Calculated properties

With PBE0-D3(BJ), we obtain for the gas-phase reaction PH2(tBu) → PH(tBu) + H a reactant P-H distance to the leaving group of 1.422 Å, a total Mayer-Wiberg bond order to the leaving ligand of 0.98, a relaxed bond stiffness (inverse compliance) of the bond being cleaved of 327 N/m, a net Bader charge on the leaving group in the reactant of -0.52 e and a non-ZPE-corrected dissociation energy to fragments in their unrelaxed geometries of 350 kJ/mol.